LaPaO4 (P4/mmm), (111) surface | r²SCAN | semilocal electron affinity 3.51 eV | semilocal ionisation energy 6.19 eV
8H-SiC, (11-20) surface | r²SCAN+rVV10 | semilocal electron affinity 4.08 eV | semilocal ionisation energy 6.18 eV [expt.: SiC (6H, P63mc): electron affinity = 3.3 eV; SiC (cubic, F-43m): ionisation energy = 7 eV (photoemission threshold)]
CsLiO (Pnma), (001) surface | r²SCAN+rVV10 | semilocal electron affinity -0.62 eV | semilocal ionisation energy 2.06 eV
K2Ra2BaO4 (Cm), (001) surface | r²SCAN | semilocal electron affinity 0.67 eV | semilocal ionisation energy 2.14 eV
La4Si2PO8Cl (P2_1), (100) surface | r²SCAN+rVV10 | semilocal electron affinity 0.59 eV | semilocal ionisation energy 2.88 eV
AuAlF8 (Pccn), (001) surface | r²SCAN+rVV10 | semilocal electron affinity 8.06 eV | semilocal ionisation energy 10.09 eV
Cs3Li2MgPSeS (P4/nmm), (001) surface | r²SCAN+rVV10 | semilocal electron affinity -0.27 eV | semilocal ionisation energy 1.43 eV
InNbO3 (R-3), (0001) surface | r²SCAN+rVV10 | semilocal electron affinity 3.52 eV | semilocal ionisation energy 4.20 eV